Simulation summary

* Al3Sc (Pm-3m), free-standing 0.71 nm thick (111) film, 3 atomic planes, ordered array of 3.5 Cl adatoms per nm² on the upper surface, at 300 K, current flow in the [1-21] direction: DFT-r2SCAN (remark: not checked against measurements; for the clean film: very sensitive to the Fermi level) G_bal/G_bal,clean along the same crystal direction 1.12
* TaN (P-6m2), free-standing 1.3 nm thick (0001) film, 9 atomic layers, Ta-terminated on both sides, ordered Cl adlayer of 6.7 atoms/nm² on the top surface, T = 300 K, transport along [1-100]: PBEsol + non-self-consistent spin-orbit coupling on rescaled r2SCAN geometries (remark: not checked against measurements; a slightly lower magnetic state may exist; the adsorbed atoms are so close that they probably repel and overlap; for the clean film: functionals differ widely on its moments) G_bal/G_bal,clean along the same crystal direction 0.553
* TiSi2 (Fddd), free-standing 1.24 nm thick (111) film, axes labelled so that a is shortest and c longest, 20-layer slab, both surfaces Si-terminated, cut plane 0.28 Å above the next Si layer, 4.4 O atoms/nm² in an ordered overlayer on the upper surface, T = 300 K, transport along [1-10]: DFT-r2SCAN (remark: not checked against measurements; partly reconstructed from the ideal cut; for the clean film: partly reconstructed from the ideal cut) G_bal/G_bal,clean along the same crystal direction 0.926
* CoSi (P2_13), free-standing 0.66 nm thick (100) film, 12 atomic planes, top and bottom Co/Si-terminated and truncated 0.87 Å above the next Co/Si plane, ordered Cl adatoms on the top face at a coverage of 5.2 nm⁻², 300 K, in-plane transport along the less conducting <100> axis: RPBE on rescaled r2SCAN geometries (remark: not checked against measurements; a lower magnetic state may have been missed; functionals differ widely on its moments; for the clean film: very sensitive to the Fermi level) G_bal/G_bal,clean along the same crystal direction 0.808